Within ωB97M-V//ωB97X-D3(BJ), the gas-phase dissociation c-C3H6⁺ → C3H5 (SMILES [CH]1CC1) + H⁺ (parent molecule: cyclopropane) (remark: not checked against measurements) is found to have an E_diss at 0 K of 8.37 eV.